DFT results

compound	system	functional	remark	result
amorphous SiO2 slab terminated with OH at an areal density of 4.1 nm⁻²	etch step (*O)SiF3 + H(g) → *OH + SiF3(g) (H• breaking the last Si-O back bond, from the O side; once the site has reacted with 2 HF), at a site with one Si that starts bonded to F at 1.56, F at 1.57, F at 1.57 and O at 1.60 Å, whose 1.60 Å bond breaks, 1.45 nm² cell	r2SCAN+rVV10	one patch of a glass that a learned potential made; one site of one small amorphous model; the surface is metastable, as it has a lower form	change in zero-point energy upon adsorption, before reaction 0.04 eV; vibrational zero-point energy of the separated products relative to that of the separated reactants 0.21 eV
amorphous-phase InGaZnO4 with a clean, unfunctionalized surface	etch step *GaCl + *O + HCl(g) → *GaCl-Cl + *O-H (HCl splitting its H-Cl bond; once the site has reacted with 1 HCl), at a site with one Ga that starts bonded to O at 1.82, O at 1.85, O at 1.87 and Cl at 2.14 Å, 1.16 nm² cell	r2SCAN+rVV10	one patch of a glass that a learned potential made	change in zero-point energy upon adsorption, before reaction 0.04 eV
(2×1) Si(100) with one fluorine atom chemisorbed on each atom of the surface dimers	etch step F2(g) → F (on a further Si) + F (on the site's neighbour Ge and the site's own Si), with the surface's Ge-Si (the named bond) parted (the first reaction of F2 near the Si-Ge back bond of (*Ge)2(*GeF)SiF; Ge in place of three of the site's Si neighbours), 1.18 nm² cell	r2SCAN+rVV10	-	change in zero-point energy upon adsorption, before reaction 0.03 eV; ZPE correction to the reaction energy (separated reactants → product) 0.05 eV
fluorinated (10-10) facet of wurtzite-phase ZnO carrying 11.9 F per square nanometre	ligand transfer F* + BF2Cl → Cl* + BF3, which hands Cl to a top Zn atom (originally bonded to 4 F and 1 O), 1.34 nm² cell	r2SCAN+rVV10	the surface is metastable, as it has a lower form	ZPVE correction to the adsorption energy before reaction 0.05 eV; difference in zero-point vibrational energy between the separated products and the separated reactants 0.02 eV
β-Si3N4(0001) with 6.0 NH2 and 6.0 NH per nm²	etch step (*N)2TiF2 + HF(g) → (*N)TiF3 + *NH (HF breaking the Ti-N back bond; once the site has reacted with 1 HF; Ti in place of the reacting Si atom; the site also has a dative bond to *NH2), 1.50 nm² cell	r2SCAN+rVV10	-	change in zero-point energy upon adsorption, before reaction 0.05 eV
2×1-reconstructed clean Ge(001)	reaction Ga(C2H5)3(g) → Ga(C2H5)2* + C2H5* (dissociative adsorption; the two halves go to the two atoms of one dimer) at whichever two nearby dimer atoms give the lowest path (bare Ge and bare Ge), 2.56 nm² cell	r2SCAN+rVV10	-	change in zero-point energy on adsorption, before reaction -0.02 eV; zero-point energy correction to the reaction energy from the separated reactants to the product 0.03 eV
bare m-ZrO2(-111) surface	ligand transfer O* + BF3 → O-BF2* + F*, which hands F to a top Zr atom (originally bonded to 6 O), 1.33 nm² cell	r2SCAN+rVV10	-	ZPVE correction to the adsorption energy before reaction 0.05 eV
Ge(001)-(2×1)-H surface	reaction CH3(g) + H* → CH4(g) (abstraction by a radical) at a surface Sn atom next to Ge, 2.56 nm² cell	r2SCAN+rVV10	an electron probably moves on adsorption; the surface has already gained unpaired spins	change in zero-point energy on adsorption, before reaction 0.16 eV
zb-ZnS(110), bare	etch step Cl2(g) → Cl (on 1 S) + Cl (on 1 Zn) (Cl2 breaking its Cl-Cl bond), 1.22 nm² cell	r2SCAN+rVV10	-	ZPVE correction to the adsorption energy before reaction 0.01 eV; zero-point energy correction to the reaction energy, from separated reactants to product 0.02 eV